## underdense amorphous InGaZnO4 of density 4.75 g/cm³, 96 O atoms, sample 5, generated by quenching, no defect introduced
DFT-r2SCAN results
remark: not checked against measurements; a learned potential made the glass
σ of the initial-state O 1s CLS over atoms: 0.35 eV
most negative initial-state O 1s XPS chemical shift from the mean binding energy: -0.75 eV
highest O 1s binding energy shift from the atoms' average in the initial-state approximation: 0.91 eV

## Al2O3 on SiO2 (both amorphous), mean line of the regular O atoms inside the amorphous Al2O3 in a stack
PBEsol on HSE06 geometries results
remark: one small model of the interface
std. dev. over atoms of the initial-state O 1s BE shift: 0.51 eV

## HfO2/nitrided SiO2/Si(001), mean line of the regular O atoms inside the amorphous SiO2 on the channel's upper face in a stack
PBEsol on HSE06 geometries results
remark: one small model of the interface
std. dev. over atoms of the initial-state O 1s BE shift: 0.22 eV

## Mo(110)/m-HfO2(010)/Mo(110) MIM structure with 5.6 added oxygen atoms per nm², mean line of the regular O atoms 3 to 5.5 Å from the metal in the monoclinic HfO2(010) in a stack
PBEsol on r²SCAN geometries results
remark: one small model of the interface
std. dev. over atoms of the initial-state O 1s BE shift: 0.30 eV

## Hf0.5Zr0.5O2 on SiO2 (both amorphous), mean line of the regular O atoms inside the amorphous SiO2 in a stack
PBEsol on HSE06 geometries results
remark: one small model of the interface
std. dev. over atoms of the initial-state O 1s BE shift: 0.18 eV

## Pt(111)/amorphous SiO2/Pt(111) stack, mean line of the regular O atoms 3 to 5.5 Å from the metal in the amorphous SiO2 in a stack
PBEsol on r²SCAN geometries results
remark: one small model of the interface; the stack has a lower, rebuilt form
std. dev. over atoms of the initial-state O 1s BE shift: 0.15 eV

## amorphous SiO2 on rutile SnO2(101), mean line of the regular O atoms inside the rutile SnO2 in a stack
PBEsol on HSE06 geometries results
remark: one small model of the interface
std. dev. over atoms of the initial-state O 1s BE shift: 0.21 eV

## amorphous indium gallium oxide with an atomic In:Ga ratio of 3:1, 108 O atoms, sample 3, generated by quenching, no defect introduced
DFT-r2SCAN results
remark: not checked against measurements; a learned potential made the glass
σ of the initial-state O 1s CLS over atoms: 0.33 eV
most negative initial-state O 1s XPS chemical shift from the mean binding energy: -0.99 eV
highest O 1s binding energy shift from the atoms' average in the initial-state approximation: 0.73 eV

## amorphous 5:1:6 indium-gallium-zinc oxide, 90 O atoms, sample 3, generated by quenching, no defect introduced
DFT-r2SCAN results
remark: not checked against measurements; a learned potential made the glass
σ of the initial-state O 1s CLS over atoms: 0.33 eV
most negative initial-state O 1s XPS chemical shift from the mean binding energy: -0.82 eV
highest O 1s binding energy shift from the atoms' average in the initial-state approximation: 0.88 eV

## GeO2 on Ge(110), mean line of the regular O atoms inside the amorphous GeO2 in a stack
PBEsol on HSE06 geometries results
remark: one small model of the interface
std. dev. over atoms of the initial-state O 1s BE shift: 0.12 eV